According to r2SCAN-D4//ωB97X-D3(BJ), the gas-phase dissociative electron attachment e⁻ + Te(vinyl)Cl → TeCl + C2H3⁻ (remark: not checked against measurements) has a thermodynamic threshold (T = 0 K) of 1.99 eV. At the ωB97M-V//ωB97X-D3(BJ) level, Br⁻ formation from gaseous TeBr(NH2) by electron-induced ion-pair dissociation, leaving Te(NH2)⁺ (remark: not checked against measurements; a ground state's spin is unsure) shows a thermodynamic threshold (T = 0 K) of 7.11 eV. According to B2GP-PLYP-D3(BJ)//ωB97X-D3(BJ), the gas-phase dissociative ionization e⁻ + (SiMe2OMe)2O → CH3OSi(CH3)OSi(CH3)2OCH3⁺ (rearranged) + CH3 + 2 e⁻ (parent molecule: 1,3-dimethoxytetramethyldisiloxane) (remark: not checked against measurements) has a thermodynamic threshold (T = 0 K) of 8.70 eV. According to PBE0-D3(BJ)//ωB97X-D3(BJ), the gas-phase ion-pair formation e⁻ + Ir(CO)(PMe3) → Ir(CO)⁻ + PMe3⁺ + e⁻ (remark: not checked against measurements; includes a large, rough spin-orbit shift) has a thermodynamic threshold (T = 0 K) of 8.81 eV. According to CCSD(T)//ωB97X-D3(BJ), the gas-phase DEA reaction SF2Cl + e⁻ → SF2 + Cl⁻ (remark: not checked against measurements) has a thermodynamic threshold (T = 0 K) of -2.57 eV. According to CCSD(T)//ωB97X-D3(BJ), the gas-phase ion-pair formation e⁻ + BMe2(OSiH3) → BMe(OSiH3)⁺ + CH3⁻ + e⁻ (remark: not checked against measurements) has a thermodynamic threshold (T = 0 K) of 9.83 eV. At the ωB97M-V//ωB97X-D3(BJ) level, I⁻ formation from gaseous ScI2 by electron-induced ion-pair dissociation, leaving ScI⁺ (remark: not checked against measurements) shows a thermodynamic threshold (T = 0 K) of 7.08 eV. At the PBE0-D3(BJ)//ωB97X-D3(BJ) level, the electron-induced loss of a singly charged oxygen cation from gas-phase TeO2F2 leaving neutral TeOF2 and 2 free electrons (remark: not checked against measurements) shows a thermodynamic threshold (T = 0 K) of 15.58 eV. At the B2GP-PLYP-D3(BJ)//ωB97X-D3(BJ) level, the gas-phase dissociative electron attachment e⁻ + TiCl(OMe)3 → Ti(OMe)3⁻ + Cl (remark: not checked against measurements) shows a thermodynamic threshold (T = 0 K) of 4.45 eV. According to r2SCAN-D4//ωB97X-D3(BJ), dissociative electron capture by InH2(NH2) in the gas phase giving InH2 + NH2⁻ (remark: not checked against measurements) has a thermodynamic threshold (T = 0 K) of 2.54 eV. At the PBE0-D3(BJ)//ωB97X-D3(BJ) level, the gas-phase dissociative ionization e⁻ + TeH(vinyl) → Te(vinyl)⁺ + H + 2 e⁻ (remark: not checked against measurements) shows a thermodynamic threshold (T = 0 K) of 10.79 eV. According to CCSD(T)//ωB97X-D3(BJ), the gas-phase dissociative electron attachment e⁻ + Al(NMe3) → Al⁻ + NMe3 (remark: not checked against measurements) has a thermodynamic threshold (T = 0 K) of 0.23 eV. According to ωB97M-V//ωB97X-D3(BJ), the gas-phase DEA reaction CH3I + e⁻ → CH3 + I⁻ (remark: not checked against measurements) has a thermodynamic threshold (T = 0 K) of -0.61 eV. According to ωB97M-V//ωB97X-D3(BJ), the gas-phase dissociative electron attachment e⁻ + TaClBr3 → TaClBr2⁻ + Br (remark: not checked against measurements) has a thermodynamic threshold (T = 0 K) of 2.09 eV. According to r2SCAN-D4//ωB97X-D3(BJ), the gas-phase dissociative ionization e⁻ + RuBr3 → RuBr2⁺ + Br + 2 e⁻ (remark: not checked against measurements; a ground state's spin is unsure) has a thermodynamic threshold (T = 0 K) of 11.42 eV. According to r2SCAN-D4//ωB97X-D3(BJ), the electron-induced loss of a singly charged chlorine cation from gas-phase MoF3Cl2 leaving neutral MoF3Cl and 2 free electrons (remark: not checked against measurements) has a thermodynamic threshold (T = 0 K) of 15.81 eV. According to B2GP-PLYP-D3(BJ)//ωB97X-D3(BJ), the gas-phase dissociative ionization e⁻ + SiPh → Si + Ph⁺ + 2 e⁻ (remark: not checked against measurements) has a thermodynamic threshold (T = 0 K) of 11.76 eV. At the ωB97M-V//ωB97X-D3(BJ) level, the gas-phase ion-pair formation e⁻ + GeH2(OMe2) → GeH2⁻ + Me2O⁺ + e⁻ (remark: not checked against measurements) shows a thermodynamic threshold (T = 0 K) of 9.40 eV. At the r2SCAN-D4//ωB97X-D3(BJ) level, the RuBr3⁻ + Cl dissociation channel of electron attachment to an isolated RuClBr3 molecule (remark: not checked against measurements) shows a thermodynamic threshold (T = 0 K) of -0.74 eV. At the ωB97M-V//ωB97X-D3(BJ) level, the gas-phase ion-pair formation e⁻ + AlBr3(SMe2) → AlBr3⁻ + Me2S⁺ + e⁻ (remark: not checked against measurements) shows a thermodynamic threshold (T = 0 K) of 8.37 eV. At the r2SCAN-D4//ωB97X-D3(BJ) level, the gas-phase dissociative electron attachment e⁻ + SbH2Ph → SbH2⁻ + Ph (remark: not checked against measurements) shows a thermodynamic threshold (T = 0 K) of 1.28 eV. According to r2SCAN-D4//ωB97X-D3(BJ), the gas-phase DEA channel Ir(PF3)4 + e⁻ → Ir(PF3)3⁻ + PF3 (remark: not checked against measurements) has a thermodynamic threshold (T = 0 K) of -1.33 eV. According to PBE0-D3(BJ)//ωB97X-D3(BJ), the gas-phase dissociative ionization e⁻ + MgCpH → MgCp⁺ + H + 2 e⁻ (remark: not checked against measurements) has a thermodynamic threshold (T = 0 K) of 9.47 eV. According to B2GP-PLYP-D3(BJ)//ωB97X-D3(BJ), the gas-phase dissociative electron attachment e⁻ + AlFCl2 → AlFCl⁻ + Cl (remark: not checked against measurements) has a thermodynamic threshold (T = 0 K) of 2.81 eV. According to r2SCAN-D4//ωB97X-D3(BJ), the gas-phase dissociative ionization e⁻ + SiMe2(OSiMe3)2 → (CH3)3SiOSi(CH3)OSi(CH3)3⁺ + CH3 + 2 e⁻ (parent molecule: octamethyltrisiloxane) (remark: not checked against measurements) has a thermodynamic threshold (T = 0 K) of 9.35 eV. At the PBE0-D3(BJ)//ωB97X-D3(BJ) level, the gas-phase dissociative electron attachment e⁻ + MnMe(CO)4 → Mn(CO)4⁻ + CH3 (remark: not checked against measurements) shows a thermodynamic threshold (T = 0 K) of -0.11 eV. According to CCSD(T)//ωB97X-D3(BJ), the gas-phase dissociative ionization e⁻ + SiH3(vinyl) → SiH3⁺ + C2H3 + 2 e⁻ (remark: not checked against measurements) has a thermodynamic threshold (T = 0 K) of 12.17 eV. According to PBE0-D3(BJ)//ωB97X-D3(BJ), the gas-phase dissociative ionization e⁻ + SiMe2Ph → SiMe2 + Ph⁺ + 2 e⁻ (remark: not checked against measurements) has a thermodynamic threshold (T = 0 K) of 11.57 eV. At the PBE0-D3(BJ)//ωB97X-D3(BJ) level, the gas-phase DEA channel Ir(PF3)2 + e⁻ → Ir(PF3)⁻ + PF3 (remark: not checked against measurements; a ground state's spin is unsure) shows a thermodynamic threshold (T = 0 K) of 0.50 eV. At the PBE0-D3(BJ)//ωB97X-D3(BJ) level, the gas-phase dissociative electron attachment e⁻ + Si(iPr)Cl2 → Si(iPr)Cl⁻ + Cl (remark: not checked against measurements) shows a thermodynamic threshold (T = 0 K) of 2.54 eV. According to PBE0-D3(BJ)//ωB97X-D3(BJ), the gas-phase DI channel e⁻ + SiH2ClI → 2e⁻ + SiHClI⁺ + H (remark: not checked against measurements) has a thermodynamic threshold (T = 0 K) of 11.22 eV. At the ωB97M-V//ωB97X-D3(BJ) level, the gas-phase dissociative electron attachment e⁻ + CF3OCHF2 → CF3OCF2 + H⁻ (parent molecule: difluoromethyl trifluoromethyl ether) (remark: not checked against measurements) shows a thermodynamic threshold (T = 0 K) of 3.69 eV.